- ordered Hf0.5Zr0.5O2 (space group Pc), O-site vacancy complexed with an O-site vacancy (V_O–V_O), polar orthorhombic phase, Hf and Zr in alternate (001) planes, charge +1, spin 1/2, on the O site with 1 Hf and 2 Zr at a mean 2.11 Å and the O site with 2 Hf and 2 Zr at a mean 2.19 Å, about C1 symmetry, nucleus: Zr with 6 O at 2.10 to 2.21 Å, with the most spin: HSE06 f-projected spin magnetization within the atom's PAW sphere 0.001 electrons
- low quartz (SiO2), substitutional Zr on the Si site complexed with an O-site vacancy (Zr_Si–V_O), charge +1, spin 1/2, about C1 symmetry, nucleus: Zr with 3 O at 1.89 Å, part of the defect, 3.03 Å from the atom with the most spin: HSE06 (remark: this charge is never the stable one) f-projected spin magnetization within the atom's PAW sphere 0.001 electrons